DFT results

According to DFT (PBE), NdNiSb (space group P6<sub>3</sub>/mmc, No. 194) has a ΔE<sub>f</sub> of -0.82 eV/atom. At the r2SCAN meta-GGA level, LiCuO<sub>2</sub> (space group I4<sub>1</sub>/amd, No. 141) shows a ΔE<sub>f</sub> of -1.24 eV/atom. According to r2SCAN+rVV10, InTiSBr<sub>5</sub> (space group P2<sub>1</sub>, No. 4) has a ΔE<sub>f</sub> of -1.14 eV/atom. According to r2SCAN meta-GGA, Dy<sub>2</sub>TeO<sub>6</sub> (space group P321, No. 150) has a ΔE<sub>f</sub> of -2.80 eV/atom. According to r2SCAN meta-GGA, LaRhSb (space group Pnma, No. 62) has a ΔE<sub>f</sub> of -1.10 eV/atom. According to r2SCAN meta-GGA, lanthanum dialuminide (space group P6/mmm, No. 191) has a ΔE<sub>f</sub> of -0.51 eV/atom. In experiments on LaAl2 (cubic, Fd-3m), the formation enthalpy is -151 kJ/mol (298 K). At the r2SCAN+rVV10 level, Te<sub>5</sub>O<sub>12</sub>F<sub>6</sub> (space group P-3, No. 147) shows a ΔE<sub>f</sub> of -1.38 eV/atom. According to r2SCAN+rVV10, LaMgSb2 (space group P4/nmm) has a ΔE<sub>f</sub> of -0.92 eV/atom. At the rev-vdW-DF2 level, Tl<sub>2</sub>TiTeO<sub>6</sub> (space group R3, No. 146) shows a ΔE<sub>f</sub> of -1.67 eV/atom. According to r2SCAN+rVV10, vacancy-ordered double perovskite cesium hexachlorotitanate has a ΔE<sub>f</sub> of -2.24 eV/atom. Experiment gives it a formation enthalpy of -1797 kJ/mol. At the r2SCAN meta-GGA level, Cs<sub>2</sub>Sn<sub>2</sub>O<sub>3</sub> (space group I2<sub>1</sub>3, No. 199) shows a ΔE<sub>f</sub> of -1.57 eV/atom. At the r2SCAN meta-GGA level, RbScCl<sub>2</sub>F<sub>2</sub> (space group P4/mmm, No. 123) (non-spin-polarized) shows a ΔE<sub>f</sub> of -3.22 eV/atom. At the rev-vdW-DF2 level, tantalum(IV) sulfide (space group P6<sub>3</sub>mc, No. 186) shows a ΔE<sub>f</sub> of -1.10 eV/atom. Experiment gives TaS2 (hexagonal) a formation enthalpy of -354 kJ/mol (298 K). According to r2SCAN+rVV10, Pd<sub>5</sub>TlAs (space group P4/mmm, No. 123) has a ΔE<sub>f</sub> of -0.39 eV/atom. According to r2SCAN+rVV10, CaAl<sub>2</sub>Si<sub>2</sub> (space group P-3m1, No. 164) has a ΔE<sub>f</sub> of -0.36 eV/atom. At the r2SCAN meta-GGA level, Er<sub>3</sub>Pt<sub>2</sub> (space group P-3m1, No. 164) shows a ΔE<sub>f</sub> of -1.21 eV/atom.